Calculated properties

compound & symmetry & case & method & remark & result \\
\hline
Sc₂BiSbSe₄Te₂ & - & two-dimensional structure & PBEsol & - & reciprocal of the direction-averaged inverse hole effective mass 0.394 m_e \\
K₃NaTe₂O₆ & P3̄ & -1.2% biaxial strain in the (0001) plane & r²SCAN+D4 & - & reciprocal of the direction-averaged inverse hole effective mass 2.074 m_e; E_strain 1.962 meV per atom; average of the two in-plane principal stresses (tension taken as positive) -1.147 GPa \\
ordered K₀.₈Na₀.₂Cl & C2/m & +2% biaxial strain in the (001) plane & vdW-DF-cx & - & reciprocal of the direction-averaged inverse hole effective mass 1.868 m_e \\
paraelectric SbSI & - & -1.2% uniaxial strain along [010] & r²SCAN+D3(BJ) & doubtful & reciprocal of the direction-averaged inverse hole effective mass 0.589 m_e \\
NaAsSe2 & R-3m & - & PBEsol & doubtful & reciprocal of the direction-averaged inverse hole effective mass 0.846 m_e \\
Mg₂LaNbO₆ & Fm3̄m & - & PBEsol & doubtful: the gap is so narrow that the bands may be inverted & reciprocal of the direction-averaged inverse hole effective mass 0.752 m_e \\
GaInAl2N4 & P4/mmm & at 8 GPa & GLLB-SC & doubtful & reciprocal of the direction-averaged inverse hole effective mass 0.487 m_e \\
GeSiN₂O & Cc & -1.5% biaxial strain in the (001) plane & LDA & doubtful & reciprocal of the direction-averaged inverse hole effective mass 2.292 m_e \\